Hf₀.₅Zr₀.₅O₂ (polar orthorhombic Pca2₁) doped with Sr on 9.38% of the cation sublattice and charge-balanced by vacancies on 4.69% of O sites, fully relaxed, one Zr₁₅Hf₁₄Sr₃O₆₁ special quasirandom structure (SQS), single-domain, x_1 along the long axis and x_3 along P, with P referenced to fluorite by LDA (remark: not checked against measurements) -> piezoelectric tensor component d33 -4.6 pm/V, piezoelectric tensor component d31 6.0 pm/V, piezoelectric tensor component d32 -3.7 pm/V, piezoelectric tensor component d15 8.4 pm/V, piezoelectric tensor component d24 11.7 pm/V, d33,f piezo coefficient of a clamped thin film (c-axis direction) -3.65 pm/V
single Al adatom on clean NiAl(110), no reaction with the surface by r²SCAN+rVV10 (remark: this method missed its lab check) -> E_b = E_slab + E_atom − E_slab+atom 3.46 eV
gas-phase reaction CH3CH(CH3)NC(CH3)NC(CH3)CH3 → CH3C(CH3)NC(CH3)N + CH3CHCH3 by rev-vdW-DF2//PBE0-D3(BJ) (remark: not checked against measurements) -> enthalpy of reaction at 298 K 312.0 kJ/mol
surface reaction SiH₃_ads → SiH₂_ads + H_ads on single-crystal Mo(111) by r²SCAN+rVV10//rev-vdW-DF2 (remark: the same calculation in rev-vdW-DF2 missed its lab check) -> E_a from the adsorbed reactant 0.26 eV